First-principles data

With DFT (r2SCAN), we obtain for V₅RhIn₂ (P4̄m2) (remark: doubtful: two programs disagree under PBEsol) a refractive index at 589 nm of 3.127, an extinction coefficient at 589 nm of 3.841 and an extinction coefficient at 193 nm of 1.971.
Calculations on InMn₂Rh₃ (P4/mmm) with DFT (PBEsol) (remark: doubtful) yield a refractive index at 589 nm of 3.189.
Calculations on PdPt₃Sn₈ (Pm3̄m) with TM (remark: doubtful) yield a refractive index at 589 nm of 2.852 and a refractive index at 193 nm of 0.931.
With DFT (r2SCAN), we obtain for Ti2Ru6C (Fm-3m) (remark: doubtful: two programs disagree under PBEsol) a refractive index at 589 nm of 6.050, an extinction coefficient at 589 nm of 3.857 and an extinction coefficient at 193 nm of 2.442.
Calculations on GePb₅C₅Sn (Pmm2) with TM (remark: doubtful) yield a refractive index at 589 nm of 3.505.
Calculations on HfZrGe₂O₈ (P4̄2m) with DFT (r2SCAN) (remark: doubtful: two programs disagree under PBEsol) yield a refractive index at 589 nm of 2.384.
Calculations on Y₂Zn₁₇ (R3̄m) ((0001)-plane biaxial strain: +2.4%) with DFT (PBEsol) (remark: doubtful: two programs disagree under PBEsol) yield a refractive index at 589 nm of 4.136.
With DFT (PBEsol), we obtain for B2 NiTi (Pm3̄m) (at p = 4 GPa) (remark: doubtful: two programs disagree under PBEsol) a refractive index at 589 nm of 2.780.
Calculations on VMo3 (Fm-3m) (at 7.5 GPa) with DFT (r2SCAN) (remark: doubtful: two programs disagree under PBEsol) yield a refractive index at 589 nm of 3.763, an extinction coefficient at 589 nm of 3.872 and an extinction coefficient at 193 nm of 3.326.
Calculations on HfZrMoSe₆ (R3) with rev-vdW-DF2 (remark: doubtful) yield a refractive index at 589 nm of 2.323 and an extinction coefficient at 589 nm of 1.633.
With DFT (r2SCAN), we obtain for Cu₃Sn (P6₃/mmc) ((112̄0)-plane biaxial strain: +2.4%) (remark: doubtful) a refractive index at 589 nm of 3.052 and an extinction coefficient at 589 nm of 3.922.